Simulation summary

Calculations on cubic F6NaRb2Rh(110) (Fm-3m) (12.0 Å film) with r²SCAN+D3(BJ) yield a surface energy of 0.6 J/m2.